Task: estimate the PBEsol result for La2AuNi2 [Immm].
Answer: near-Fermi-level density of states (DOS, window half-width ≈ 0.2 eV) 0.839 states/eV per atom, shear modulus (VRH average) 15.26 GPa, VRH-averaged elastic modulus E 43.29 GPa, polarization-averaged intraband plasma energy 3.658 eV, mean ρ0 × λ over crystal directions 14.22 10⁻¹⁶ Ω m² and Poisson's ratio from the Hill-averaged bulk and shear moduli 0.418

Task: estimate the TASK result for AgAuAl2O4 [P-6m2] (at 10 GPa).
Answer: calculated E_gap 1.19 eV